| crystal | case | method | remark | QCC C_Q for In-115 [MHz] |
|---|---|---|---|---|
| amorphous indium gallium zinc oxide with an atomic ratio of In:Ga:Zn = 4:1:1 | In atom (bonded to 5 O at 2.01 to 2.24 Å), pristine structure from quench run 3 | HSE06 on r²SCAN geometries | such values missed their lab check, which had only other elements; a learned potential made the glass | -411 |